DFT results

Compound & Case & Theory & Remark & Transition-state Bader charge q of the reacting arsenic atom [e] & Transition-state Bader charge q of the reacting chlorine atom [e] & Transition-state Bader charge q of the reacting hydrogen atom [e] \\
\hline
adsorbate-free GaAs(110) & etch step *Ga + *AsH2 + HCl(g) → *Ga-Cl + AsH3(g) (HCl turning AsH2 into AsH3; once the site has reacted with 2 HCl), 1.35 nm² surface cell & r2SCAN+rVV10 & charges from the smooth valence density & 0.15 & -0.48 & 0.20 \\